HZO (space group P-1), nitrogen substitutional on oxygen (N_O), Wyckoff site 2i, x = 0.43, y = 0.17, z = 0.34 by r2SCAN with HSE06 band edges (remark: further charges may be stable) -> unpaired electrons (charge +3) 0.00, unpaired electrons (charge +2) 1, unpaired electrons (charge +1) 0.00, unpaired electrons (charge 0) 1, unpaired electrons (charge -1) 0.00
c-boron nitride, phosphorus substitutional on nitrogen (P_N) by r2SCAN with HSE06 band edges -> unpaired electrons (charge +1) 1, unpaired electrons (charge 0) 0.00
α-copper gallium oxide, copper on the gallium site (Cu_Ga) by r2SCAN with HSE06 band edges (remark: further charges may be stable) -> unpaired electrons (charge 0) 2, unpaired electrons (charge -1) 1
RhSbSe (space group P2_13), nitrogen substitutional on selenium (N_Se) by r2SCAN with HSE06 band edges -> unpaired electrons (charge +1) 0.00, unpaired electrons (charge 0) 1, unpaired electrons (charge -1) 0.00
Al2GeO4F2 (space group Pnma), Ga on Ge's site by r2SCAN with HSE06 band edges (remark: further charges may be stable) -> unpaired electrons (charge 0) 1, unpaired electrons (charge -1) 0.00
LiNbO3-type zinc metatitanate, titanium on the zinc site (Ti_Zn) by r2SCAN with HSE06 band edges (remark: further charges may be stable) -> unpaired electrons (charge +2) 0.00, unpaired electrons (charge +1) 1
Cu2Rb2S4Ti (space group P4_2/mcm), sulfur self-interstitial (S_i) by r2SCAN with HSE06 band edges -> unpaired electrons (charge +1) 1, unpaired electrons (charge 0) 0.00, unpaired electrons (charge -1) 1
AgHfKSeTe2 (space group P2_1/m), niobium substitutional on hafnium (Nb_Hf) by r2SCAN+rVV10 with HSE06 band edges -> unpaired electrons (charge 0) 1, unpaired electrons (charge -1) 2
Ca2O8Se3 (space group P-1), oxygen self-interstitial (O_i) by r2SCAN with HSE06 band edges (remark: further charges may be stable) -> unpaired electrons (charge 0) 0.00, unpaired electrons (charge -1) 1, unpaired electrons (charge -2) 0.00
HfS3Sn (space group Pnma), hafnium vacancy (V_Hf) by r2SCAN+rVV10 with HSE06 band edges (remark: further charges may be stable) -> unpaired electrons (charge 0) 0.00, unpaired electrons (charge -2) 0.00, unpaired electrons (charge -3) 1, unpaired electrons (charge -4) 0.00
Br6SrTh (space group Pmma), strontium on the thorium site (Sr_Th) by r2SCAN+rVV10 with HSE06 band edges (remark: further charges may be stable) -> unpaired electrons (charge -1) 1, unpaired electrons (charge -2) 0.00
zinc-blende GaAs (space group F-43m), Hf on Ga's site by r2SCAN with HSE06 band edges -> unpaired electrons (charge +1) 0.00, unpaired electrons (charge 0) 1